Computed values

| compound | space group | method | E_form [eV atom⁻¹] | measured |
|---|---|---|---|---|
| Zn2SnGeN4 | I-4, no. 82 | PBEsol | -0.2 | - |
| calcium silicofluoride | Fm-3m, no. 225 | SevenNet-0 (machine-learned potential) | -3.5 | CaSiF6 (tetragonal): formation enthalpy = -3.659 eV/atom (298.15 K) |
| Zr6ScGa2C3 | C2/m | r2SCAN+D3(BJ)-ATM | -0.7 | - |
| Mg3ZnO | Pm-3m, no. 221 | r2SCAN-L | -1.0 | - |